First-principles data

PBEsol gives Y₃AsTe₂ [P-3m1] (+1.5% biaxial strain in the (0001) plane, other dimensions held) an average DOS within approximately ±0.2 eV of the Fermi level of 0.465 states/eV per atom, a total energy per atom referenced to zero strain of 5.818 meV/atom and a ⟨σ_∥⟩ (tension positive) of 2.225 GPa.
rev-vdW-DF2 predicts that ZrW₂S₂Se₄ [C2] has an average DOS within approximately ±0.2 eV of the Fermi level of 0.682 states/eV per atom.
r2SCAN+D3(BJ) predicts that MoN [P63/mmc] (+0.5% uniaxial strain along [0001]) has an average DOS within approximately ±0.2 eV of the Fermi level of 0.348 states/eV per atom, a total energy per atom referenced to zero strain of 0.501 meV/atom and a σ_uniaxial (tensile > 0) of 3.280 GPa.
r2SCAN gives NbAu [P21/m] an average DOS within approximately ±0.2 eV of the Fermi level of 0.816 states/eV per atom and a Fermi velocity averaged over the Fermi surface of 4.964 10⁵ m/s.